Computed values

DFT (r2SCAN) run on BiZn2ScO6 (space group R3, rhombohedral) finished: longitudinal e_max = 1.16 C/m², max. longitudinal piezo coefficient d = 4.9 pC/N, largest piezoelectric shear constant d = 8.2 pC/N, absolute value of the hydrostatic piezoelectric modulus d_h = 6.6 pC/N, maximum longitudinal piezoelectric voltage coefficient = 27.0 mV m/N, maximum thickness-mode electromechanical coupling coefficient k_t² = 2.8 %
DFT (r2SCAN) run on CuGa5S8 (space group C2) finished: longitudinal e_max = 0.10 C/m², max. longitudinal piezo coefficient d = 1.1 pC/N, largest piezoelectric shear constant d = 2.3 pC/N, absolute value of the hydrostatic piezoelectric modulus d_h = 0.2 pC/N, maximum longitudinal piezoelectric voltage coefficient = 13.7 mV m/N, maximum thickness-mode electromechanical coupling coefficient k_t² = 0.1 %
r²SCAN+rVV10 and r²SCAN run on ordered Mg0.5Zn0.5Te (space group Pmn21, orthorhombic) finished: longitudinal e_max = 0.12 C/m², max. longitudinal piezo coefficient d = 2.4 pC/N, largest piezoelectric shear constant d = 4.1 pC/N, absolute value of the hydrostatic piezoelectric modulus d_h = 0.1 pC/N, maximum longitudinal piezoelectric voltage coefficient = 30.6 mV m/N, maximum thickness-mode electromechanical coupling coefficient k_t² = 0.2 %
DFT (r2SCAN) run on Li2CuSb (space group F-43m, cubic) finished: longitudinal e_max = 0.71 C/m², max. longitudinal piezo coefficient d = 5.4 pC/N, largest piezoelectric shear constant d = 9.4 pC/N, absolute value of the hydrostatic piezoelectric modulus d_h = 0.0 pC/N, maximum longitudinal piezoelectric voltage coefficient = 27.0 mV m/N, maximum thickness-mode electromechanical coupling coefficient k_t² = 1.7 %
DFT (r2SCAN) run on Ba2Si5N8 (space group Pmn21, orthorhombic) finished: longitudinal e_max = 0.19 C/m², max. longitudinal piezo coefficient d = 1.0 pC/N, largest piezoelectric shear constant d = 1.7 pC/N, absolute value of the hydrostatic piezoelectric modulus d_h = 0.1 pC/N, maximum longitudinal piezoelectric voltage coefficient = 9.0 mV m/N, maximum thickness-mode electromechanical coupling coefficient k_t² = 0.1 %
r²SCAN+rVV10 and r²SCAN run on Ag2SnTeS2 (space group Imm2, orthorhombic) finished: longitudinal e_max = 0.39 C/m², max. longitudinal piezo coefficient d = 9.6 pC/N, largest piezoelectric shear constant d = 15.6 pC/N, absolute value of the hydrostatic piezoelectric modulus d_h = 2.8 pC/N, maximum longitudinal piezoelectric voltage coefficient = 90.2 mV m/N, maximum thickness-mode electromechanical coupling coefficient k_t² = 2.0 %
DFT (r2SCAN) run on ScNbNi2Sn2 (space group R3m, rhombohedral) finished: longitudinal e_max = 0.43 C/m², max. longitudinal piezo coefficient d = 2.9 pC/N, largest piezoelectric shear constant d = 5.3 pC/N, absolute value of the hydrostatic piezoelectric modulus d_h = 0.7 pC/N, maximum longitudinal piezoelectric voltage coefficient = 12.0 mV m/N, maximum thickness-mode electromechanical coupling coefficient k_t² = 0.3 %
DFT (r2SCAN) run on AgZnVO4 (space group I-4, tetragonal) finished: longitudinal e_max = 0.27 C/m², max. longitudinal piezo coefficient d = 8.1 pC/N, largest piezoelectric shear constant d = 24.9 pC/N, absolute value of the hydrostatic piezoelectric modulus d_h = 0.0 pC/N, maximum longitudinal piezoelectric voltage coefficient = 109 mV m/N, maximum thickness-mode electromechanical coupling coefficient k_t² = 1.1 %
r²SCAN+rVV10 and r²SCAN run on Bi2Sb2Te3Se3 (space group R3m, rhombohedral) finished: longitudinal e_max = 0.44 C/m², max. longitudinal piezo coefficient d = 14.5 pC/N, largest piezoelectric shear constant d = 24.8 pC/N, absolute value of the hydrostatic piezoelectric modulus d_h = 11.0 pC/N, maximum longitudinal piezoelectric voltage coefficient = 78.8 mV m/N, maximum thickness-mode electromechanical coupling coefficient k_t² = 2.9 %
r²SCAN+rVV10 and r²SCAN run on Ba2Ag2AsP (space group P-6m2, hexagonal) finished: longitudinal e_max = 0.04 C/m², max. longitudinal piezo coefficient d = 0.5 pC/N, largest piezoelectric shear constant d = 1.0 pC/N, absolute value of the hydrostatic piezoelectric modulus d_h = 0.0 pC/N, maximum longitudinal piezoelectric voltage coefficient = 2.6 mV m/N, maximum thickness-mode electromechanical coupling coefficient k_t² = 0.0 %
r²SCAN+rVV10 and r²SCAN run on ZnIn2Te3Se (space group P1, triclinic) finished: longitudinal e_max = 0.20 C/m², max. longitudinal piezo coefficient d = 4.6 pC/N, largest piezoelectric shear constant d = 7.9 pC/N, absolute value of the hydrostatic piezoelectric modulus d_h = 0.4 pC/N, maximum longitudinal piezoelectric voltage coefficient = 44.8 mV m/N, maximum thickness-mode electromechanical coupling coefficient k_t² = 0.6 %
DFT (r2SCAN) run on AgGaGeO4 (space group I-4) finished: longitudinal e_max = 0.37 C/m², max. longitudinal piezo coefficient d = 7.1 pC/N, largest piezoelectric shear constant d = 17.0 pC/N, absolute value of the hydrostatic piezoelectric modulus d_h = 0.0 pC/N, maximum longitudinal piezoelectric voltage coefficient = 103 mV m/N, maximum thickness-mode electromechanical coupling coefficient k_t² = 1.9 %
DFT (r2SCAN) run on Sm3Sb5O12 (space group I-43m, cubic) finished: longitudinal e_max = 0.32 C/m², max. longitudinal piezo coefficient d = 3.9 pC/N, largest piezoelectric shear constant d = 6.7 pC/N, absolute value of the hydrostatic piezoelectric modulus d_h = 0.0 pC/N, maximum longitudinal piezoelectric voltage coefficient = 23.0 mV m/N, maximum thickness-mode electromechanical coupling coefficient k_t² = 0.5 %
DFT (r2SCAN) run on MgSc2HfS6 (space group R3, rhombohedral) finished: longitudinal e_max = 0.33 C/m², max. longitudinal piezo coefficient d = 2.9 pC/N, largest piezoelectric shear constant d = 5.0 pC/N, absolute value of the hydrostatic piezoelectric modulus d_h = 2.8 pC/N, maximum longitudinal piezoelectric voltage coefficient = 15.8 mV m/N, maximum thickness-mode electromechanical coupling coefficient k_t² = 0.4 %
DFT (r2SCAN) run on BaSO3 (space group Pm) finished: longitudinal e_max = 0.29 C/m², maximum thickness-mode electromechanical coupling coefficient k_t² = 1.6 %
DFT (r2SCAN) run on lithium strontium phosphate (space group P61, hexagonal) finished: longitudinal e_max = 0.26 C/m², max. longitudinal piezo coefficient d = 2.1 pC/N, largest piezoelectric shear constant d = 2.3 pC/N, absolute value of the hydrostatic piezoelectric modulus d_h = 1.6 pC/N, maximum longitudinal piezoelectric voltage coefficient = 31.1 mV m/N, maximum thickness-mode electromechanical coupling coefficient k_t² = 0.7 %
DFT (r2SCAN) run on K2Al2Si3O10 (space group Fdd2) finished: longitudinal e_max = 0.94 C/m², maximum longitudinal piezoelectric voltage coefficient = 140 mV m/N, maximum effective transverse piezoelectric coefficient e_31,f = 0.34 C/m², maximum energy harvesting figure of merit = 1.4 GPa
r²SCAN+rVV10 and r²SCAN run on cesium tetraphenylborate (space group I-42m, tetragonal) finished: longitudinal e_max = 0.03 C/m², absolute value of the hydrostatic piezoelectric modulus d_h = 0.0 pC/N, maximum thickness-mode electromechanical coupling coefficient k_t² = 0.3 %, maximum effective transverse piezoelectric coefficient e_31,f = 0.05 C/m², maximum energy harvesting figure of merit = 0.11 GPa
r²SCAN+rVV10 and r²SCAN run on Ag2ZnSiTe4 (space group I-42m, tetragonal) finished: longitudinal e_max = 0.03 C/m², max. longitudinal piezo coefficient d = 0.8 pC/N, largest piezoelectric shear constant d = 1.8 pC/N, absolute value of the hydrostatic piezoelectric modulus d_h = 0.0 pC/N, maximum longitudinal piezoelectric voltage coefficient = 7.3 mV m/N, maximum thickness-mode electromechanical coupling coefficient k_t² = 0.0 %
r²SCAN+rVV10 and r²SCAN run on InSnO2F (space group P4mm, tetragonal) finished: longitudinal e_max = 0.67 C/m², max. longitudinal piezo coefficient d = 20.8 pC/N, largest piezoelectric shear constant d = 50.7 pC/N, absolute value of the hydrostatic piezoelectric modulus d_h = 4.6 pC/N, maximum longitudinal piezoelectric voltage coefficient = 233 mV m/N, maximum thickness-mode electromechanical coupling coefficient k_t² = 6.0 %
DFT (r2SCAN) run on SrCaHf2O6 (space group Pmc21, orthorhombic) finished: longitudinal e_max = 0.22 C/m², max. longitudinal piezo coefficient d = 1.0 pC/N, largest piezoelectric shear constant d = 2.5 pC/N, absolute value of the hydrostatic piezoelectric modulus d_h = 0.1 pC/N, maximum longitudinal piezoelectric voltage coefficient = 3.6 mV m/N, maximum thickness-mode electromechanical coupling coefficient k_t² = 0.1 %
r²SCAN+U and HSE06 run on NbV2O6 (space group P1, triclinic) finished: longitudinal e_max = 2.92 C/m², max. longitudinal piezo coefficient d = 11.3 pC/N, largest piezoelectric shear constant d = 14.4 pC/N, absolute value of the hydrostatic piezoelectric modulus d_h = 9.5 pC/N, maximum longitudinal piezoelectric voltage coefficient = 63.2 mV m/N, maximum thickness-mode electromechanical coupling coefficient k_t² = 16.6 %
DFT (r2SCAN) run on GaAl2As3 (space group Cc) finished: longitudinal e_max = 0.14 C/m², max. longitudinal piezo coefficient d = 1.2 pC/N, largest piezoelectric shear constant d = 2.1 pC/N, absolute value of the hydrostatic piezoelectric modulus d_h = 0.0 pC/N, maximum longitudinal piezoelectric voltage coefficient = 12.0 mV m/N, maximum thickness-mode electromechanical coupling coefficient k_t² = 0.1 %
DFT (r2SCAN) run on YSiBO5 (space group P31, trigonal) finished: longitudinal e_max = 0.33 C/m², max. longitudinal piezo coefficient d = 1.7 pC/N, largest piezoelectric shear constant d = 3.4 pC/N, absolute value of the hydrostatic piezoelectric modulus d_h = 1.4 pC/N, maximum longitudinal piezoelectric voltage coefficient = 20.0 mV m/N, maximum thickness-mode electromechanical coupling coefficient k_t² = 0.4 %
DFT (r2SCAN) run on InNbO4 (space group Pnc2) finished: longitudinal e_max = 2.09 C/m², max. longitudinal piezo coefficient d = 14.1 pC/N, largest piezoelectric shear constant d = 34.2 pC/N, absolute value of the hydrostatic piezoelectric modulus d_h = 5.1 pC/N, maximum longitudinal piezoelectric voltage coefficient = 65.1 mV m/N, maximum thickness-mode electromechanical coupling coefficient k_t² = 8.9 %
r²SCAN+rVV10 and r²SCAN run on C5H8LiNO4 (space group P1, triclinic) finished: longitudinal e_max = 0.47 C/m², max. longitudinal piezo coefficient d = 8.3 pC/N, largest piezoelectric shear constant d = 15.1 pC/N, absolute value of the hydrostatic piezoelectric modulus d_h = 3.1 pC/N, maximum longitudinal piezoelectric voltage coefficient = 197 mV m/N, maximum thickness-mode electromechanical coupling coefficient k_t² = 6.7 %
r²SCAN+U and HSE06 run on MgFeTeO6 (space group P312, trigonal) finished: longitudinal e_max = 0.43 C/m², max. longitudinal piezo coefficient d = 3.1 pC/N, largest piezoelectric shear constant d = 6.7 pC/N, absolute value of the hydrostatic piezoelectric modulus d_h = 0.0 pC/N, maximum longitudinal piezoelectric voltage coefficient = 23.6 mV m/N, maximum thickness-mode electromechanical coupling coefficient k_t² = 0.5 %
DFT (r2SCAN) run on Fe2SeS3 (space group Pm) finished: longitudinal e_max = 0.19 C/m², max. longitudinal piezo coefficient d = 0.5 pC/N, largest piezoelectric shear constant d = 0.7 pC/N, absolute value of the hydrostatic piezoelectric modulus d_h = 0.7 pC/N, maximum longitudinal piezoelectric voltage coefficient = 2.7 mV m/N, maximum thickness-mode electromechanical coupling coefficient k_t² = 0.0 %
DFT (r2SCAN) run on In4Sn3O12 (space group P1, triclinic) finished: longitudinal e_max = 1.06 C/m², max. longitudinal piezo coefficient d = 8.8 pC/N, largest piezoelectric shear constant d = 14.8 pC/N, absolute value of the hydrostatic piezoelectric modulus d_h = 2.7 pC/N, maximum longitudinal piezoelectric voltage coefficient = 52.2 mV m/N, maximum thickness-mode electromechanical coupling coefficient k_t² = 3.0 %
DFT (r2SCAN) run on VRhSn (space group F-43m, cubic) finished: longitudinal e_max = 1.92 C/m², max. longitudinal piezo coefficient d = 18.9 pC/N, largest piezoelectric shear constant d = 32.8 pC/N, absolute value of the hydrostatic piezoelectric modulus d_h = 0.0 pC/N, maximum longitudinal piezoelectric voltage coefficient = 42.3 mV m/N, maximum thickness-mode electromechanical coupling coefficient k_t² = 3.9 %
DFT (r2SCAN) run on ScSnTaO6 (space group P42nm) finished: longitudinal e_max = 0.36 C/m², max. longitudinal piezo coefficient d = 1.2 pC/N, largest piezoelectric shear constant d = 2.3 pC/N, absolute value of the hydrostatic piezoelectric modulus d_h = 1.7 pC/N, maximum longitudinal piezoelectric voltage coefficient = 6.1 mV m/N, maximum thickness-mode electromechanical coupling coefficient k_t² = 0.2 %
DFT (r2SCAN) run on RbPbIO6 (space group P6322, hexagonal) finished: longitudinal e_max = 0.00 C/m², max. longitudinal piezo coefficient d = 0.0 pC/N, largest piezoelectric shear constant d = 0.2 pC/N, absolute value of the hydrostatic piezoelectric modulus d_h = 0.0 pC/N, maximum longitudinal piezoelectric voltage coefficient = 0.0 mV m/N, maximum thickness-mode electromechanical coupling coefficient k_t² = 0.0 %